Computed values

r2SCAN on r2SCAN+rVV10 geometries run on clean h-La2O3(0001) surface, surface O atom (bonded to 4 La; 0.9 Å below the adsorbate-free surface's top heavy atom) beside reacted SiMe3Cl (split into C3H9Si (on O) and Cl (on La)), θ = 0.83 nm⁻² (remark: other products may be lower) finished: Bader charge on O in the ground state = -1.35 e
r2SCAN on r2SCAN+rVV10 geometries run on bare rutile SnO2(110), surface O atom (bonded to 2 Sn, and to Mo of the adsorbate; 0.2 Å above the adsorbate-free surface's top heavy atom) beside reacted MoF6 (split into F5Mo (on O and Sn) and F (on Sn)), coverage 0.78 per nm² (remark: other products may be lower) finished: Bader charge on O in the ground state = -1.05 e
r2SCAN on r2SCAN+rVV10 geometries run on bare wurtzite ZnO(10-10), surface O atom (bonded to 3 Zn, and to Al of the adsorbate; 0.1 Å above the adsorbate-free surface's top heavy atom; O-Zn 1.94 to 2.08 Å, O-adsorbate Al 1.88 Å) beside the adsorbed product of the step AlMe2(OiPr) → AlMe(OiPr)* + Me*, coverage 0.75 per nm² (remark: the product may have lower forms) finished: Bader charge on O in the ground state = -1.41 e, Q_Bader of O (final state, incl. core-hole charge) = -0.87 e
r2SCAN on r2SCAN+rVV10 geometries run on amorphous HfO2 with 6.7 OH per nm², surface O atom (bonded to H and Hf, and to Hf of the adsorbate; accepting an H bond from O; 2.1 Å below the adsorbate-free surface's top heavy atom) beside the adsorbed product of the step O-Hf(NMe2)3* + H2O → O-Hf(NMe2)2(OH)* + HNMe2 (earlier: Hf(NMe2)4 binds at O-H and loses NMe2 as HNMe2), coverage 0.84 per nm² (remark: one small patch, and a learned potential made the glass; the product may have lower forms) finished: Bader charge on O in the ground state = -1.31 e, Q_Bader of O (final state, incl. core-hole charge) = -0.87 e
r2SCAN on r2SCAN+rVV10 geometries run on OH-terminated amorphous SiO2 (4.1 OH nm⁻²), surface O atom (bonded to Si, and to Si of the adsorbate; 0.3 Å below the adsorbate-free surface's top heavy atom; one of 2 alike) beside the adsorbed product of the step O-H* + O-SiH2Me* → (O)2SiHMe* + H2 (earlier: SiH3Me binds at O-H and loses H as H2), θ = 0.69 nm⁻² (remark: one small patch, and a learned potential made the glass; the surface is metastable, as it has a lower form; the product may have lower forms) finished: Bader charge on O in the ground state = -1.62 e, Q_Bader of O (final state, incl. core-hole charge) = -0.90 e, spread of the O 1s initial-state shifts across like atoms (highest minus lowest) = 0.17 eV
r²SCAN run on C-type yttria, oxygen divacancy (v_O–v_O), charge 0, atom: O with 4 Y at 2.27 to 2.30 Å, 2.9 Å from the defect (remark: leaves out electrons in basins with no nucleus) finished: ground-state Bader charge of O = -1.48 e, shift in the QTAIM atomic charge of O from its value in the defect-free crystal = -0.01 e
r2SCAN on r2SCAN+rVV10 geometries run on bixbyite-phase In2O3 (111) surface after fluorination (3.4 × 10¹⁴ bridging F atoms/cm²), surface O atom (bonded to Mo of the adsorbate; 3.0 Å above the adsorbate-free surface's top heavy atom) beside reacted MoF6 (split into F5MoO (with O from the slab, on In) and F (on In)), θ = 0.56 nm⁻² (remark: other products may be lower) finished: Bader charge on O in the ground state = -0.67 e
r2SCAN on r2SCAN+rVV10 geometries run on OH-terminated amorphous Al2O3 (7.2 OH nm⁻²), O atom (bonded to P, and to Al of the surface) of intact adsorbed BuPO3H2, θ = 0.45 nm⁻² (remark: one small patch, and a learned potential made the glass; the surface is metastable, as it has a lower form) finished: Bader charge on O in the ground state = -1.56 e, Q_Bader of O (final state, incl. core-hole charge) = -0.88 e, screening electrons gained by the adsorbate with the core hole (Bader count, which overstates charge transfer) = 0.14
r²SCAN run on monoclinic zirconium dioxide, Sc–H complex (Sc_Zr–H_i), charge 0, atom: O with 1 H at 0.99 Å, 1 Sc at 2.19 Å, 2 Zr at 2.19 to 2.27 Å and 1 O at 2.60 Å, 1.0 Å from the defect finished: ground-state Bader charge of O = -1.36 e, shift in the QTAIM atomic charge of O from its value in the defect-free crystal = -0.06 e
r2SCAN on r2SCAN+rVV10 geometries run on bare Pd(111), O atom (in C5O5W; bonded to C; O-C 1.14 Å) of reacted W(CO)6 (split into C5O5W (on Pd) and CO (on Pd)), coverage 0.95 per nm² (remark: other products may be lower) finished: Bader charge on O in the ground state = -1.09 e
r²SCAN run on ordered Hf0.5Zr0.5O2 (space group Pc), C–Sr complex (C_O–Sr_Hf), polar orthorhombic phase, alternating Hf/Zr (001) layers, charge state 0, O site coordinated by 2 Zr (2.04–2.16 Å) and 1 Hf (2.13 Å) finished: Bader effective charge of an individual O atom at a distance of 3.8 Å from the defect center = -1.33 e, Bader effective charge of an individual O atom at a distance of 4.1 Å from the defect center = -1.32 e
r²SCAN run on β-Ga2O3 (space group C2/m), Ca on Ga's site next to interstitial Ga, charge +2, on the Ga site with 4 O at 1.84 to 1.87 Å and the Ga site with 6 O at 1.94 to 2.07 Å finished: Bader effective charge of an individual O atom at a distance of 0.9 Å from the defect center = -1.32 e, Bader effective charge of an individual Ga atom at a distance of 1.1 Å from the defect center = 1.84 e, Bader effective charge of an individual Ga atom at a distance of 2.0 Å from the defect center = 1.94 e, average Bader charge of 3 O atoms 2.4 Å from the defect center = -1.30 e, average Bader charge of 2 O atoms 2.7 Å from the defect center = -1.29 e, average Bader charge of 3 O atoms 3.3 Å from the defect center = -1.32 e
r2SCAN on r2SCAN+rVV10 geometries run on Si(100)-(2×1):H,OH with one of each on every dimer and all OH along the same edge of the row, O atom (in O2S; bonded to S, and to Si of the surface; one of 2 alike) of reacted SO2 (inserted into a surface Si-Si bond), θ = 0.85 nm⁻² (remark: the surface is metastable, as it has a lower form; other products may be lower) finished: Bader charge on O in the ground state = -1.38 e, Q_Bader of O (final state, incl. core-hole charge) = -0.82 e, screening electrons gained by the adsorbate with the core hole (Bader count, which overstates charge transfer) = 0.30
r2SCAN on r2SCAN+rVV10 geometries run on bare Cu(111) surface, O atom (bonded to C and Ti) of intact adsorbed Ti(OiPr)4, θ = 0.67 nm⁻² finished: Bader charge on O in the ground state = -1.15 e
r2SCAN on r2SCAN+rVV10 geometries run on OH-terminated amorphous Ta2O5 (4.7 OH nm⁻²), surface O atom (bonded to H and 3 Ta; 2.5 Å below the adsorbate-free surface's top heavy atom) beside intact adsorbed pyridine, θ = 0.79 nm⁻² (remark: one small patch, and a learned potential made the glass; the surface is metastable, as it has a lower form) finished: Bader charge on O in the ground state = -1.32 e, Q_Bader of O (final state, incl. core-hole charge) = -0.86 e
r2SCAN on r2SCAN+rVV10 geometries run on β-Si3N4(0001) with 6.0 OH and 6.0 NH per nm², surface O atom (bonded to H and Si, and to Al of the adsorbate; donating an H bond to N; 0.1 Å below the adsorbate-free surface's top heavy atom) beside intact adsorbed AlMe3, coverage 0.67 per nm² (remark: the surface is metastable, as it has a lower form) finished: Bader charge on O in the ground state = -1.58 e, Q_Bader of O (final state, incl. core-hole charge) = -0.95 e
r²SCAN run on ZB gallium(III) arsenide, Cu–O complex (Cu_Ga–O_As), charge -1, atom: O with 3 Ga at 2.01 Å, part of the defect finished: ground-state Bader charge of O = -1.16 e
r2SCAN on r2SCAN+rVV10 geometries run on AlN(0001) slab with a mixed top termination of 75% Al–OH and 25% Al–H2O, surface O atom (bonded to H and Al, and to Hf of the adsorbate; donating an H bond to O; 0.1 Å above the adsorbate-free surface's top heavy atom) beside intact adsorbed Hf(NMe2)4, θ = 1.00 nm⁻² (remark: the slab has an unscreened polarization field; the surface is metastable, as it has a lower form; at best metastable, as a reacted form is lower) finished: Bader charge on O in the ground state = -1.51 e, Q_Bader of O (final state, incl. core-hole charge) = -0.92 e
r2SCAN on r2SCAN+rVV10 geometries run on bare InP (110) substrate, O atom (in O3Ru; bonded to Ru, and to In of the surface) of reacted RuO4 (split into O3Ru (on In and P) and O (on In and P)), θ = 0.68 nm⁻² (remark: other products may be lower; less sure, as electrons probably drifted into a level that the hole pulls down) finished: Q_Bader of O (final state, incl. core-hole charge) = -0.58 e, screening electrons gained by the adsorbate with the core hole (Bader count, which overstates charge transfer) = 0.62
r2SCAN on r2SCAN+rVV10 geometries run on hydroxylated anatase TiO2(001), with 4.7 terminal OH per nm², O atom (in C4H9O; bonded to C, and to Ti of the surface; accepting an H bond from O) of the adsorbed product of the step OH* + tBuOH → OtBu* + H2O, coverage 0.78 per nm² (remark: the real surface's full reconstruction is left out; the product may have lower forms) finished: Bader charge on O in the ground state = -1.12 e, Q_Bader of O (final state, incl. core-hole charge) = -0.70 e, screening electrons gained by the adsorbate with the core hole (Bader count, which overstates charge transfer) = 0.38
r²SCAN run on nickel disilicide (space group Fm-3m), interstitial O diffusion, at the highest-energy saddle point for 3D diffusion, O coordinated by 3 Si and 1 Ni finished: Bader charge on O = -1.64 e, volume of the O atom's Bader basin = 10.5 Å^3
r²SCAN run on MgO (space group Fm-3m), B on Mg's site next to N on O's site, charge 0 finished: average Bader charge of 2 O atoms 1.9 Å from the defect center = -1.67 e, average Bader charge of 2 Mg atoms 2.1 Å from the defect center = 1.65 e, average Bader charge of 2 Mg atoms 2.5 Å from the defect center = 1.66 e, Bader effective charge of an individual O atom at a distance of 2.7 Å from the defect center = -1.67 e, average Bader charge of 2 O atoms 2.9 Å from the defect center = -1.64 e, Bader effective charge of an individual Mg atom at a distance of 2.9 Å from the defect center = 1.67 e
r²SCAN run on orthorhombic Hf0.5Zr0.5O2 film between (001)-oriented tungsten electrodes, with 6.0 extra oxygen atoms per square nanometer, O atom (bonded to 2 W at 2.03 to 2.45 Å and 2 Hf at 2.12 to 2.35 Å; 2.4 Å from the defect's centre; 1.7 Å into the orthorhombic Hf0.5Zr0.5O2 from the electrode's outer plane that the polarization points away from) at interstitial H (0.9 Å outside the electrode's outer plane that the polarization points away from) in a stack (remark: one small model of the interface; the stack has a lower, rebuilt form) finished: Bader charge on O in the ground state = -1.27 e, electron accumulation on the atom upon its core ionization, counted over bands within approx. 1 eV of the Fermi level = -0.02
r²SCAN run on HfSiO4 (space group I41/amd), P on Si's site next to Ti on Hf's site, charge +1, atom: O with 1 P at 1.53 Å, 1 Hf at 2.18 Å and 1 Ti at 2.43 Å, 1.5 Å from the defect finished: ground-state Bader charge of O = -1.47 e, shift in the QTAIM atomic charge of O from its value in the defect-free crystal = 0.01 e